Within HSE, a random solid solution of Hf0.375Ti0.625O2 (No. 61) is found to have a band gap from the valence band maximum to the conduction band edge near k = (0.32, 0.04, 0) of 4.37 eV.
Within r2SCAN with HSE06 band edges, O on P's site in Cd2SnSiP4 (I-4) (in the growth that favours it most) (remark: further charges may be stable) is found to have an energy of defect formation with the Fermi level at the gap centre of 2.25 eV.
The (110) surface of PrB3O6 (C2/c) (ending in O over O and B, from the bulk band edges) was studied in HSE (remark: 4f levels left out), where its ionization energy equals 8.76 eV.
The (001) face of KH2PO2 (No. 15) (top layer H, then O, from the bulk band edges) was studied in r²SCAN, where its conduction band minimum below the vacuum level equals 0.52 eV.
Within HSE, P (No. 53) is found to have a theoretical single-layer band gap of 1.53 eV.
Within HSE, C on O's site next to interstitial Cu in monoclinic HfO2 (P21/c) (remark: the host may rearrange around C_O–Cu_i(+4); a level of C_O–Cu_i may be missing) is found to have a (4+/0) transition level above the valence band of 2.52 eV and a (4+/0) transition level below the conduction band of 3.17 eV.
Within r²SCAN, the (110) face of NdCu4Al8 (No. 139) (top layer 2 Al, then 2 Al and 2 Cu and, on the other side, top layer NdCu2, then 2 Al) is found to have an avg. surface energy γ_s of 1.41 J m⁻² and a mean direction-averaged surface stress (tensile positive) of 1.8 N/m.
Within r²SCAN, the (101) surface of VAuAl (P4/nmm) (ending in Au over V) is found to have an average surface stress (f_xx + f_yy)/2 (positive in tension) of 1.0 N/m.
Within r2SCAN+rVV10 with HSE06 band edges, a vacancy on the zinc sublattice in cubic ZnTe (remark: further charges may be stable) is found to have a (-/2-) double acceptor level above the valence band of 0.70 eV and a (-/2-) double acceptor level below the conduction band of 1.62 eV.
Within r2SCAN+rVV10 with HSE06 band edges, a niobium dopant on a tungsten site in ordered W0.5Mo0.5Se2 (No. 187) (at the chemical potential limit most favorable to the defect) is found to have a charge-state 0 formation energy (E_F at the VB maximum) of 0.39 eV and a charge-state -1 formation energy (E_F at the VB maximum) of 0.48 eV.
CaMgSi2O6 diopside was studied in r2SCAN with HSE06 band edges (remark: only lower bounds), where its p-type limit of E_F − E_V equals 1.16 eV and its n-type Fermi-level limit below the conduction band edge equals 1.23 eV.
The (10-10) surface of Ti3IrPtIn3 (P-6) (ending in In over Pt) was studied in r²SCAN, where its vacuum work function equals 4.52 eV.